wurtzite BeO (space group P63mc), vacancy of O next to a vacancy of O, charge -2, atom: O with 3 Be at 1.55 Å, 2.9 Å from the defect; PBEsol ΔSCF on r²SCAN geometries (remark: such values missed their lab check); ΔE_B(O 1s) relative to the perfect crystal: -2.52 eV
amorphous In₃GaZn₂O₈ with an amorphous Al₂O₃ overlayer, O atom (bonded to 1 Zn at 1.95 Å and 3 In at 2.17 to 2.24 Å; 2.7 Å from the defect's centre; 5.6 Å into the amorphous In3GaZn2O8 from the interface) at an O vacancy with added N (charge -1; 6.8 Å into the amorphous In3GaZn2O8 from the interface) in a stack; r²SCAN ΔSCF on HSE06 geometries (remark: atoms' shifts narrowly missed their lab check; one small model of the interface; includes a wider rearrangement of the stack); O 1s binding energy shift with respect to the same atom without the defect: -0.43 eV
carbon (C) (space group Fd3̄m, cubic), defect pair of interstitial C and Ge on a lattice site, defect charge of -2; DFT (r2SCAN) (remark: such values missed their lab check; one k-point can split like atoms by about 0.3 eV); initial-state C 1s core-level binding energy shift relative to the pristine crystal for an atom 1.1 Å from the defect center: -4.52 eV; initial-state C 1s core-level binding-energy shift relative to the perfect crystal (single atom 1.2 Å from the defect center, lower value of the 2 inequivalent sites at that distance): -6.86 eV; initial-state C 1s core-level shift (CLS, binding-energy scale) from pristine bulk for one atom in the shell 1.2 Å from the defect center, higher in value of the shell's 2 site classes: -5.91 eV; initial-state chemical shift of the C 1s binding energy with respect to the defect-free host, averaged over 2 atoms located 2.1 Å from the center of the defect: -2.03 eV; initial-state chemical shift of the C 1s binding energy with respect to the defect-free host, averaged over 2 atoms located 2.2 Å from the center of the defect: -2.49 eV; initial-state chemical shift of the C 1s binding energy with respect to the defect-free host, averaged over 2 atoms located 2.5 Å from the center of the defect: -2.82 eV
zinc-blende ZnS(110), with one H2S for each top Zn, a third of them split into SH and H, band of the S-H stretch of weakly hydrogen-bonded SH2 bonded to Zn (the higher in wavenumber of 2 such; one mode per cell) at the reacting site before the step S-H* + MoO2Cl2 → S-MoO2Cl* + HCl, 1.2 nm² cell; DFT (PBEsol) (remark: not checked against measurements); IR intensity per cell with the field normal to the surface: 20 km/mol
cassiterite (tin dioxide), Cu replacing Sn, 1 × 10^20 defects per cm^3, each with charge -1 and 2 unpaired electrons, no phonon scattering by free carriers; PBEsol (partly with r²SCAN force constants) + T-matrix and Boltzmann transport (remark: the same calculation in r2SCAN missed its lab check on dopants that give free carriers; the defect's scattering is probably a little low; leaves out scattering by the defect's spin or reorientation); in-plane (⊥ c) lattice thermal conductivity at room temperature: 28.6 W m⁻¹ K⁻¹; lattice thermal conductivity along the c axis at room temperature: 40.4 W m⁻¹ K⁻¹
a-GaZnO (Ga:Zn = 1:5), Zn atom (bonded to 4 O at 1.92 to 2.05 Å), quenched sample no. 3, free of defects; r²SCAN with semicore states (remark: such values missed their lab check; a learned potential made the glass); QCC C_Q for Zn-67: -19.1 MHz
molybdenum (Mo) (space group Im3̄m, cubic), unsupported (110) film with a thickness of 4.91 nm, made, 22-layer slab at 300 K, current in the [11̄1̄] direction, from site projections within atomic spheres; DFT (r2SCAN); proportion of the total ballistic conductance G_bal in atomic plane 19, counting from the top: 4.2 %; proportion of the total ballistic conductance G_bal in atomic plane 20, counting from the top: 4.2 %; proportion of the total ballistic conductance G_bal in atomic plane 21, counting from the top: 3.9 %; proportion of the total ballistic conductance G_bal in atomic plane 22, counting from the top: 7.2 %
gaseous Ga(EtCp), name: (ethylcyclopentadienyl)gallium; binary-encounter-Bethe (BEB) theory on G0W0 levels//ωB97X-D3(BJ) (remark: not checked against measurements); total electron ionization cross section at 10 eV: 0.770 Å²; total electron ionization cross section at 12 eV: 1.94 Å²; total electron ionization cross section at 15 eV: 4.37 Å²; total electron ionization cross section at 20 eV: 9.01 Å²; total electron ionization cross section at 30 eV: 15.5 Å²; total electron ionization cross section at 50 eV: 20.5 Å²
Ge₄SeS₃ (space group P1̄, triclinic), Sb replacing Se, alloy with an ordered atomic arrangement; hybrid DFT (HSE06); nearest-neighbor Sb-Ge distance (charge state +3): 2.70 Å; off-center displacement of Sb (charge state +3): 1.78 Å; nearest-neighbor Sb-S distance (charge state +1): 2.59 Å; off-center displacement of Sb (charge state +1): 0.63 Å; nearest-neighbor Sb-Ge distance (charge state 0): 2.69 Å; off-center displacement of Sb (charge state 0): 0.05 Å
beta-gallium(III) oxide (space group C2/m, monoclinic), defect pair of a missing Ga atom and In replacing Ga, charge -2, spin 1/2, on the Ga site with 4 O at a mean 1.84 Å and the Ga site with 6 O at a mean 2.00 Å, about Cs symmetry, nucleus: Ga with 6 O at 1.87 to 2.19 Å, part of the defect, 6.53 Å from the atom with the most spin; hybrid DFT (HSE06) (remark: the isotropic part lacks core polarization); principal value of A(⁶⁹Ga) closest to zero: -0.45 MHz; intermediate-magnitude principal value of the ⁶⁹Ga hyperfine tensor: -0.65 MHz; principal value of A(⁶⁹Ga) with the greatest magnitude: -0.70 MHz
4H-SiC(0001) with a monolayer of OH (one on each top Si site), C atom (bonded to 3 H and C; one of 2 alike) of intact adsorbed AlMe2(OiPr), adsorption density 1.02 nm⁻²; HSE06 ΔSCF on r²SCAN+rVV10 geometries (remark: its lab check passed, but had no case like this; an idealized termination); C 1s core ionization energy (relative to the vacuum level of the surface with no adsorbate, calibrated using one experimental peak): 289.47 eV; carbon 1s core-electron binding energy shift (ΔCEBE) from the same level in the substrate: 1.62 eV
HN(CH₃)₂ adsorbed on the (010) surface of ScSi with mixed Sc/Si termination (lattice parameters c < a < b); rev-vdW-DF2 (remark: this method missed its lab check); adsorption energy E_ads (negative = bound): -1.18 eV; ΔE_f (vs. CH₄(g), NH₃(g), H₂(g)): 0.72 eV
a-SiO₂ surface at a coverage of 4.1 OH/nm², band of the Si-O stretch of OH bonded to Si (mixed with the bend of OH bonded to Si; motion of the slab's own bonds; the higher in wavenumber of 2 such; 2 modes per cell) at the reacting site after the step O-H* + Si(nPr)(OMe)3 → O-Si(OMe)3* + C3H8, A_cell = 1.5 nm²; DFT (PBEsol) (remark: not checked against measurements; one small patch, and a learned potential made the glass; the product may have lower forms); IR intensity per cell with the field normal to the surface: 90 km/mol
monoclinic ZrO₂(1̄11) hydroxylated to 4.5 bridged OH groups/nm², S atom (bonded to H and C, and to Zr of the surface) of intact adsorbed PhSH, adsorption density 0.75 nm⁻²; PBEsol ΔSCF on r²SCAN+rVV10 geometries (remark: not checked against measurements; at best metastable, as a reacted form is lower); core-level S 2p3/2 binding-energy shift (relative to S bonded to H and C in gaseous PhSH): -0.64 eV
H loss from cyclo[C(CH₂O)CHCHCHCH]* to the surface, giving cyclo[C(CHO)CHCHCHCH]* + H*, on Rh(100); optB88-vdW//rev-vdW-DF2 (remark: not checked against measurements); energy of reaction with all species adsorbed separately: -0.15 eV
reaction Co(CH3CH(CH2)NC(CH3)NCH(CH3)CH3)* → Co* + CH3CH(CH2)NC(CH3)NCH(CH3)CH3* on Co/Si-terminated CoSi(100) precovered with 15.4 Si per nm², lateral cell area: 1.56 nm²; harmonic transition-state theory on RPBE//rev-vdW-DF2 (remark: the surface itself rearranges; the layer rearranges into a higher form than its reference, and a lower one may exist; the layer is metastable); base-10 logarithm of the forward reaction rate constant in s⁻¹ at 200 °C: 0.2; base-10 logarithm of the forward reaction rate constant in s⁻¹ at 300 °C: 2.4; base-10 logarithm of the forward reaction rate constant in s⁻¹ at 400 °C: 3.9